crystal & space group & functional & remark & result \\
\hline
iron zinc oxide Fe$_5$ZnO$_8$ & No. 216 & PBEsol & not the ground state & lattice parameter a 8.072 Å; volumetric mass density 5.968 g/cc; nearest-neighbor distance averaged over all atoms 1.914 Å; average nearest-neighbor distance around Fe (CN = 4) 1.917 Å \\
K$_2$Na$_2$OI$_2$ & No. 139 & r2SCAN & - & volume 30.9 A^3/atom \\